Calculated properties

Q: What does r²SCAN, of the electrons alone, at long wavelengths give for ScAl13N14 [P3]?
A: The n_max − n_min is 0.041 and the index of refraction is 2.094.

Q: What does HSE06 give for MgCsF3 [R-3m, #166]?
A: The theoretical band-gap energy is 9.0 eV.

Task: estimate the r2SCAN result for the (1 0 1) surface of Cu4SiS5 [I-4, #82].
Answer: specific surface energy 0.5 J/m2

Task: estimate the r2SCAN result for VSc2C2N [P63/mmc, #194].
Answer: rigidity modulus 149 GPa and Young's modulus (Y) 362 GPa

Task: estimate the r2SCAN result for fergusonite NbSmO4 (remark: 4f moments left out).
Answer: magnetic moment per atom 0.0 μB/atom

Q: What does r2SCAN give for SrRe3OsSi2 [Amm2]?
A: The magnetic moment per atom is 0.0 μB/atom.

Q: What does r²SCAN+rVV10 give for the (1 0 0) surface of SiNOF5 [P1, #1]?
A: The specific surface energy is 0.2 J/m2.

Task: estimate the r²SCAN+U result for NiSiO3 [R-3, #148] (temperature: 300, grain: 20) (remark: without scattering by spins).
Answer: lattice thermal conductivity along the most conductive direction at 300 K (BTE, r2SCAN+U) 24.30 W/mK, average lattice thermal conductivity of the isotopically pure crystal at 300 K (BTE, r2SCAN+U) 23.87 W/mK, lattice thermal conductivity along the a axis at 300 K from the Boltzmann transport equation with r2SCAN+U 24.30 W/mK, κ_lat,b (300 K, BTE, r²SCAN+U) 24.30 W/mK and c-axis lattice thermal conductivity at 300 K from the Boltzmann transport equation with r2SCAN+U 21.43 W/mK